Simulation summary

dipolar dissociation (DD) channel e⁻ + ScCl₃ → Cl⁻ + [ScCl₂]⁺ + e⁻ (gas phase) by CCSD(T)//ωB97X-D3(BJ) (remark: not checked against measurements) -> Eth (thermochemical, 0 K) 8.85 eV
gas-phase dissociative electron attachment e⁻ + MoMeCl → MoCl⁻ + CH3 by CCSD(T)//ωB97X-D3(BJ) (remark: not checked against measurements; a ground state's spin is unsure) -> Eth (thermochemical, 0 K) 1.08 eV
gas-phase dissociative electron attachment e⁻ + ZnMe(OtBu) → Zn(OtBu) + CH3⁻ by PBE0-D3(BJ)//ωB97X-D3(BJ) (remark: not checked against measurements) -> Eth (thermochemical, 0 K) 3.20 eV
the gas-phase dissociative ionization e⁻ + PbOF → PbF⁺ + O + 2 e⁻ by CCSD(T)//ωB97X-D3(BJ) (remark: not checked against measurements) -> Eth (thermochemical, 0 K) 10.17 eV
the gas-phase ion-pair formation e⁻ + CClBr3 → CBr3⁺ + Cl⁻ + e⁻ by ωB97M-V//ωB97X-D3(BJ) (remark: not checked against measurements) -> Eth (thermochemical, 0 K) 7.14 eV
the gas-phase dissociative electron attachment e⁻ + BiF → Bi + F⁻ by r²SCAN-D4//ωB97X-D3(BJ) (remark: not checked against measurements) -> Eth (thermochemical, 0 K) 0.69 eV
Cl atom elimination upon electron attachment to isolated BCl(OH₂) yielding B(OH₂)⁻ as fragments held weakly together by PBE0-D3(BJ)//ωB97X-D3(BJ) (remark: not checked against measurements) -> Eth (thermochemical, 0 K) -0.45 eV
gas-phase dissociative electron attachment e⁻ + HfH(iPr)3 → HfH(iPr)2⁻ + iPr by PBE0-D3(BJ)//ωB97X-D3(BJ) (remark: not checked against measurements) -> Eth (thermochemical, 0 K) 2.73 eV
gas-phase dissociative ionization e⁻ + SnCpCl3 → SnCpCl2 + Cl⁺ + 2 e⁻ by ωB97M-V//ωB97X-D3(BJ) (remark: not checked against measurements) -> Eth (thermochemical, 0 K) 16.64 eV
the gas-phase dissociative electron attachment e⁻ + SnMeBr3 → SnBr3⁻ + CH3 by CCSD(T)//ωB97X-D3(BJ) (remark: not checked against measurements) -> Eth (thermochemical, 0 K) -1.24 eV
EI fragmentation pathway FeF + e⁻ → Fe⁺ + F + 2e⁻ (gas phase) by PBE0-D3(BJ)//ωB97X-D3(BJ) (remark: not checked against measurements; a ground state's spin is unsure) -> Eth (thermochemical, 0 K) 12.42 eV
gas-phase dissociative ionization e⁻ + InMe(NHtBu) → InMe + NHtBu⁺ (rearranged) + 2 e⁻ by r²SCAN-D4//ωB97X-D3(BJ) (remark: not checked against measurements) -> Eth (thermochemical, 0 K) 6.42 eV
gas-phase Br⁺ formation via e⁻ + RuBr → Ru + Br⁺ + 2e⁻ by PBE0-D3(BJ)//ωB97X-D3(BJ) (remark: not checked against measurements; an atom's spin-orbit lowering may be too small) -> Eth (thermochemical, 0 K) 14.99 eV
Fe(CO)₃⁻ + NH₃ channel of dissociative attachment to Fe(CO)₃(NH₃) in the gas phase by B2GP-PLYP-D3(BJ)//ωB97X-D3(BJ) (remark: not checked against measurements; spin-contaminated; a ground state's spin is unsure) -> Eth (thermochemical, 0 K) -0.63 eV
dissociative (e,2e) reaction of gas-phase IrFCl₂ leading to neutral IrCl₂ and the F⁺ ion by ωB97M-V//ωB97X-D3(BJ) (remark: not checked against measurements) -> Eth (thermochemical, 0 K) 20.55 eV
dissociative electron ionisation of an isolated N₂O molecule into NO⁺, atomic nitrogen and 2 outgoing electrons, parent molecule: nitrous oxide by ωB97M-V//ωB97X-D3(BJ) -> Eth (thermochemical, 0 K) 14.22 eV
the gas-phase dissociative electron attachment e⁻ + Fe(CO)2(NO) → Fe(CO)2 + NO⁻ by B2GP-PLYP-D3(BJ)//ωB97X-D3(BJ) (remark: not checked against measurements; the double hybrid and the other functionals disagree; spin-contaminated) -> Eth (thermochemical, 0 K) 0.96 eV
the gas-phase dissociative ionization e⁻ + TaCl(OH) → TaCl⁺ + OH + 2 e⁻ by B2GP-PLYP-D3(BJ)//ωB97X-D3(BJ) (remark: not checked against measurements; a ground state's spin is unsure) -> Eth (thermochemical, 0 K) 13.10 eV
dissociative electron ionisation of an isolated CoHF molecule into CoH⁺, atomic fluorine and 2 outgoing electrons by CCSD(T)//ωB97X-D3(BJ) (remark: not checked against measurements) -> Eth (thermochemical, 0 K) 13.09 eV
the gas-phase dissociative ionization e⁻ + BHI2 → BI2⁺ + H + 2 e⁻ by ωB97M-V//ωB97X-D3(BJ) (remark: not checked against measurements) -> Eth (thermochemical, 0 K) 11.12 eV
gas-phase dissociative ionization e⁻ + SnMe2(OH) → SnMe2⁺ + OH + 2 e⁻ by r²SCAN-D4//ωB97X-D3(BJ) (remark: not checked against measurements) -> Eth (thermochemical, 0 K) 10.48 eV
dissociative (e,2e) reaction of gas-phase ZrClBr₂ leading to neutral ZrBr₂ and the Cl⁺ ion by B2GP-PLYP-D3(BJ)//ωB97X-D3(BJ) (remark: not checked against measurements) -> Eth (thermochemical, 0 K) 18.15 eV
gas-phase ion-pair formation e⁻ + SiMe3Br → SiMe2Br⁺ + CH3⁻ + e⁻ by r²SCAN-D4//ωB97X-D3(BJ) (remark: not checked against measurements) -> Eth (thermochemical, 0 K) 10.50 eV
the gas-phase ion-pair formation e⁻ + CHFClBr → CHFBr⁺ + Cl⁻ + e⁻ by ωB97M-V//ωB97X-D3(BJ) (remark: not checked against measurements) -> Eth (thermochemical, 0 K) 8.13 eV